{"formula": "BeCdSi₂As₄", "sg": "I4̄, no. 82", "xc": "r²SCAN", "net spin moment [μB per atom]": 0.00}
{"formula": "Ti4Al3Si", "sg": "P4/mmm", "xc": "r²SCAN", "net spin moment [μB per atom]": 0.00}
{"formula": "Lu₁₅W₈MoO₄₈", "sg": "P1, no. 1", "xc": "HSEsol", "remark": "the magnetic order is undecided", "net spin moment [μB per atom]": 0.04}
{"formula": "YAl₃C₃", "sg": "P6₃/mmc, no. 194", "xc": "r2SCAN+rVV10", "net spin moment [μB per atom]": 0.00}
{"formula": "Nb₄SiC₃ MAX phase", "xc": "r²SCAN", "net spin moment [μB per atom]": 0.00}
{"formula": "SbB3O6", "sg": "Cmc21", "xc": "r²SCAN", "net spin moment [μB per atom]": 0.00}
{"formula": "Ti2TaO2N3", "sg": "Cmcm", "xc": "HSE", "net spin moment [μB per atom]": 0.00}
{"formula": "Ta₂WS₆", "sg": "P6₃/mcm, no. 193", "xc": "r²SCAN", "net spin moment [μB per atom]": 0.00}
{"formula": "MnCo₂Ga₃", "sg": "P3̄m1, no. 164", "xc": "r²SCAN", "net spin moment [μB per atom]": 0.83}
{"formula": "Ba4Cu3ReO12", "sg": "I4/mmm", "xc": "r2SCAN+U", "remark": "the magnetic order is undecided", "net spin moment [μB per atom]": 0.10}
{"formula": "YFeB₂", "sg": "Pnma, no. 62", "xc": "r²SCAN", "net spin moment [μB per atom]": 0.00}
{"formula": "Ta3Ru8Al5", "sg": "I4/mmm", "xc": "r²SCAN", "net spin moment [μB per atom]": 0.00}